First-principles data

Cs2AgInBr5Cl [I4mm] by PBEsol -> formation enthalpy -1.31 eV/atom
MnFeGe2 [P21], (100) surface, 13.9 Å film by PBE (remark: doubtful: it includes the strain energy of another functional's geometry) -> E_surf 1.24 J/m^2
tolbachite (CuCl2), ultrathin sheet, 2L by PBEsol+D3 -> magnetic moment 0.33 μB/atom
ordered BiSbS1.5Te1.5 [Cm], ultrathin sheet, 1L nanosheet by PBE+D3(BJ) -> cleavage energy Ecl 0.39 J/m^2
Sc3In4GaBAl3N12 [P3], neutral point defect Li_i, 24-atom host supercell, chemical potentials taken from the elemental phases by SevenNet-l3i5 (machine-learned potential) -> defect formation energy 0.21 eV
ordered PbSe0.2Te0.8 [C2/m] by HSE06 -> theoretical band gap Eg 1.19 eV
TiTaN [Cmmm], (100) surface, 3.5 Å film by PBE -> electron work function 3.59 eV
CuPt-ordered InGaSb2 [R3m], Zn substituting for In, under -1.5% of biaxial strain in the (0001) plane ({111} on the underlying cubic axes), 14.3% Zn by PBEsol -> a-axis lattice constant 4.400 Å, unit-cell edge length c 22.00 Å, mean distance between the dopant and its 4 nearest neighbours 2.597 Å, change in average atomic volume -0.589 %